DFT results

We ran PBEsol+SOC on TiNbRuAl5 [P4/mmm] and found that its volume is 15.2 Å³/atom.
When YPSe4 [P-1] is calculated with r²SCAN+D3(BJ)-ATM, the volume is 27.2 Å³/atom.
We ran r²SCAN+rVV10 on Y3AgZn2 [P4/mmm] and found that its volume is 22.7 Å³/atom.
We ran SG4 on Ba2ZrTaO6 [Fm-3m] and found that its volume is 14.1 Å³/atom.
We ran MACE-MPA-0 (machine-learned potential) on Tl2In2ZrTe4 [P-1] and found that its volume is 34.3 Å³/atom.
When Fe6GaSi [P4/mmm] is calculated with DFT (PBEsol), the volume is 11.0 Å³/atom.
When Zr3Sc3Sn2 [Fmmm] is calculated with SCAN, the volume is 22.2 Å³/atom.
When W4S4TeSe3 [Cm] is calculated with rev-vdW-DF2, the volume is 19.8 Å³/atom.